First-principles data

SrPd₂Cd₂ in I4/mmm, #139; r2SCAN meta-GGA; ρ 7.44 g/cm3; energy relative to competing phases 98 meV atom⁻¹; cohesive energy 2.87 eV per atom; density of states at the Fermi level 0.34 per eV per atom
KSc(SO4)2 in C2; PBE0; theoretical VBM–CBM gap 6.57 eV
Sr₂NiIrO₆ in I4/m, #87, double counting: following, kelvin: 600; PBEsol+DMFT at 600 K, paramagnetic; largest long-time local moment (z component, paramagnetic DMFT) 1.8 Bohr magnetons; highest DMFT-calculated instantaneous local moment along the quantization axis 1.83 Bohr magnetons
Fe(SO4)F2 in P4/n; r2SCAN+U; theoretical VBM–CBM gap 0.44 eV